Calculated properties

AuInSn [I4mm], at the lattice parameters of CuInSn by PBE+D3(BJ) → mean nearest-neighbor separation 2.923 angstrom, average Au-site bond length (12 nearest neighbors) 3.006 angstrom
PtCu2 [P-3m1], +1.5% biaxial strain in the (0001) plane, other dimensions held by PBE → mean nearest-neighbor separation 2.603 angstrom, minimum first-shell distance around Cu 2.552 angstrom, maximum distance from Cu to its first-shell neighbors 2.739 angstrom
Fe₆PtNi [P4/mmm], (110) plane strained biaxially by -2.25%, remaining dimensions unchanged by PBEsol → mean nearest-neighbor separation 2.429 angstrom, minimum first-shell distance around Ni 2.404 angstrom, maximum distance from Ni to its first-shell neighbors 2.404 angstrom
SiO2 [C2], +1.5% biaxial strain in the (001) plane, other dimensions held by PBE → mean nearest-neighbor separation 1.634 angstrom, minimum first-shell distance around Si 1.624 angstrom, maximum distance from Si to its first-shell neighbors 1.657 angstrom